Simulation summary

When the (100) facet of Hg3SSe2 [Cmc21] (6.4 Å slab) is calculated with PBEsol, the electron affinity is 4.49 eV. When the (11-20) facet of MgCd2Zn2Se5 [R3m] (8.3 Å slab) is calculated with r²SCAN+D3(BJ)-ATM, the electron affinity is 3.85 eV. When the (11-20) facet of Rb2LiRhBr6 [P-3m1] (10.9 Å slab) is calculated with r2SCAN, the electron affinity is 4.57 eV. We ran HISS on the (100) facet of CdZn2O3 [I-4m2] (9.9 Å slab) and found that its electron affinity is 4.19 eV. We ran optB88-vdW on an atomically thin sheet of BiAsSe3 [R3m] (1-layer slab) and found that its electron affinity is 5.25 eV. We ran HSE06 on the (11-20) facet of ScSnO2 [R-3m] (6.4 Å slab) and found that its electron affinity is 3.43 eV. When the (11-20) facet of ordered Ga0.5Al0.5P [R-3m] (9.6 Å slab) is calculated with r2SCAN, the electron affinity is 4.25 eV. We ran PBEsol+D3(BJ) on a (010) film of AgAlTe2 (about 9 Å thick ({110} on the underlying cubic axes)) and found that its electron affinity is 4.13 eV. When the (001) surface of YTiF6 [Fm-3m] (4.1 Å film) is calculated with r2SCAN, the electron affinity is 3.25 eV. When the (010) facet of CdHgZnSe3 [Cm] (8.4 Å slab) is calculated with HISS, the electron affinity is 4.08 eV. We ran HSE12s on the (001) facet of monazite-type SrSeO4 (10.4 Å slab) and found that its electron affinity is 2.76 eV. We ran MGGAC on a sheet of CdAt2 [R-3m] (4 layers) and found that its electron affinity is 3.82 eV. We ran HISS on the (100) facet of B3N2P [I-4m2] (8.3 Å slab) and found that its electron affinity is 3.91 eV. When the (110) facet of GaNbO4 [I41md] (9.3 Å slab) is calculated with PBEsol, the electron affinity is 5.37 eV. When the (11-20) facet of NaLi4NBr2 [R-3m] (3.8 Å slab) is calculated with r2SCAN, the electron affinity is 1.76 eV. We ran HSE12s on an atomically thin sheet of HfSSe [C2/c] (2 monolayers) and found that its electron affinity is 5.00 eV.